Simulation summary

- Co₇Sn (Fm3̄m, No. 225): optB86b-vdW (remark: doubtful: it includes the strain energy of another functional's geometry) formation energy 0.13 eV/atom
- Ti₂InN (P6₃/mmc, No. 194), +3% biaxial strain in the (0001) plane: DFT (r2SCAN) volume 14.9 A^3/atom
- HfSn₂ (Cmcm, No. 63), +4.5% shear strain between [001] and [010]: r²SCAN-L density of states within about 0.2 eV of the Fermi energy 0.370 states/eV per atom, E_strained − E_unstrained 6.868 meV per atom, shear stress τ 1.967 GPa
- HfSiC₂ (P6₃mc, No. 186): PET-OMat-S (machine-learned potential) elastic stiffness c44 27.40 GPa, Voigt-Reuss-Hill Poisson ratio ν_VRH 0.342, polycrystalline longitudinal elastic wave velocity v_l 5.731 km s⁻¹, transverse sound velocity v_t of the polycrystalline aggregate 2.811 km s⁻¹, elastic Debye temperature θ_D 396.1 K
- Sr₃Mg₂P₄ (C2/m, No. 12): hybrid DFT (HSE06) calculated band-gap energy 0.50 eV
- Cd3Hg3Se2Te4 (Cm): MACE-MPA-0 (machine-learned potential) VRH shear modulus G 12.72 GPa, VRH Young's modulus 33.98 GPa, Voigt-Reuss-Hill Poisson ratio ν_VRH 0.336, polycrystalline longitudinal elastic wave velocity v_l 2.830 km s⁻¹, transverse sound velocity v_t of the polycrystalline aggregate 1.407 km s⁻¹, elastic Debye temperature θ_D 144.2 K
- HfTi3CrC5 (R3m), -0.75% biaxial strain in the (0001) plane: SCAN+rVV10 density of states within about 0.2 eV of the Fermi energy 0.269 states/eV per atom, E_strained − E_unstrained 2.167 meV per atom, average in-plane stress (tensile positive) -4.367 GPa
- ZnFe₂Se₄ (C2/m, No. 12): DFT-PBEsol lowest optical phonon frequency at Γ (imaginary shown as negative) 74.07 cm-1
- In₃Al₂P₂Sb₃ (R3m, No. 160), -1.2% uniaxial strain along [1-100]: DFT (r2SCAN) volume 28.8 A^3/atom
- BaGe₃O₄ (P6̄2c, No. 190), +2.4% biaxial strain in the (10-10) plane, other dimensions held: DFT (r2SCAN) electron band mass 0.47 mₑ
- FeI₄ (I4̄2m, No. 121): SOGGA11 calculated band-gap energy 0.00 eV
- Pb2SnTi3O9 (P4/mmm): DFT-PBEsol (remark: doubtful) electron band mass 0.62 mₑ
- Gd₃Sn₇ (Cmmm, No. 65): MACE-MPA-0 (machine-learned potential) formation energy -0.56 eV/atom
- C18H4F4N4S4 (P-1), at 3 GPa: r²SCAN+D3(BJ) directionally averaged hole effective mass (harmonic mean) 1.290 mₑ
- ScGa (Pnma, No. 62): r²SCAN-L density of states within about 0.2 eV of the Fermi energy 0.768 states/eV per atom
- FeSi (iron monosilicide) (Pm3̄m, No. 221), +1% biaxial strain in the (111) plane: r²SCAN+rVV10 E_strained − E_unstrained 2.561 meV per atom, average in-plane stress (tensile positive) 4.074 GPa
- Hf₂Ta₇C₆ (P1, No. 1): r²SCAN+SOC density of states within about 0.4 eV of the Fermi energy 0.260 states/eV per atom
- C₆H₈Al₂O₄ (P1̄, No. 2): PET-OMat-S+D3(BJ) (machine-learned potential) volume 9.5 A^3/atom
- NbRu2Zn (Fm-3m): DFT (r2SCAN) density of states within about 0.2 eV of the Fermi energy 0.827 states/eV per atom, average v_F 3.743 10⁵ m/s, VRH shear modulus G 90.11 GPa, VRH Young's modulus 239.5 GPa, elastic stiffness c11 319.5 GPa, elastic stiffness c12 189.8 GPa
- Zr₂V₃Cr (R3̄m, No. 166): rev-vdW-DF2+SOC density of states within about 0.2 eV of the Fermi energy 1.413 states/eV per atom
- orthorhombic SiS2 (Ibam), -1% uniaxial strain along [001]: r²SCAN+D3(BJ) calculated direct band gap 3.513 eV
- Y3In5 (Cmmm): MACE-MPA-0 (machine-learned potential) volume 26.3 A^3/atom
- C3I6 (P-1): rVV10 calculated band-gap energy 0.71 eV
- LiCuSe (P6₃/mmc, No. 194): SevenNet-l3i5 (machine-learned potential) lowest optical phonon frequency at Γ (imaginary shown as negative) -44.88 cm-1